{"compound": "HfSi (hafnium monosilicide)", "space_group": "P6_3/mmc", "measured": "HfSi (Pnma): formation enthalpy -34 kcal/mol (298 K, listed as formation energy)", "method": "DFT (PBEsol)", "formation energy from the elements [eV atom⁻¹]": -0.5}